the RPA on formation and cohesion (on r2SCAN's orbitals) run on orthorhombic MnCuAs (copper manganese arsenide) in Pnma (remark: from α-Mn and grey As) finished: E_f (RPA) = -0.27 eV/atom
hybrid DFT (HSE06) run on InLiGe2O6 pyroxene finished: theoretical band-gap energy = 4.56 eV
DFT (r2SCAN) run on orthorhombic PdNi2Sc6 in Immm finished: bulk modulus B = 85 GPa
DFT (r2SCAN) run on tetragonal Ti4CO in I-4m2 finished: theoretical band-gap energy = 0.00 eV
DFT (r2SCAN) run on orthorhombic PbPt2Ca2 in Fdd2 finished: theoretical band-gap energy = 0.00 eV
DFT (r2SCAN) run on LaPd2Ga in Pnma, (201) surface finished: specific surface energy = 1.13 J m-2
DFT (r2SCAN) run on tetragonal Al2Fe5Ge in I4/mmm finished: shear modulus of elasticity = 72 GPa, Young modulus = 186 GPa
DFT (r2SCAN) run on hexagonal IrB (iridium monoboride) in P-6m2, interstitial Al atom finished: voltage for inserting one aluminum atom = -0.11 V, ΔV_rel(Al_i) = 21.1 Å^3, difference in total cell magnetic moment (with minus without one interstitial Al atom) = 0.00 Bohr magnetons
DFT (r2SCAN) run on orthorhombic YSi2 (yttrium disilicide) in Cmcm, (0 0 1) face finished: specific surface energy = 0.83 J m-2
DFT (r2SCAN) run on tetragonal ZnBa4 in I4/mmm finished: calculated density = 3.89 g/cm³, E_coh per atom = 2.01 eV/atom, DOS at the Fermi level = 0.97 per eV per atom
r2SCAN+rVV10 run on monoclinic Nb2SeF14 in P21/c, (0 1 0) face finished: specific surface energy = 0.13 J m-2
DFT (r2SCAN) run on Y16Rh15In in Fm-3m, (110) surface finished: specific surface energy = 1.30 J m-2